Computed values

We ran HSE06 on CsRb2TaS4 (space group P213) and found that its formation energy from the elements is -1.40 eV atom⁻¹.
When CaBeF4 (space group Fmm2) is calculated with PBE, the formation energy from the elements is -3.59 eV atom⁻¹.